According to HSEsol, Ca36N11HTe18 (P1) has a formation energy of -1.42 eV per atom.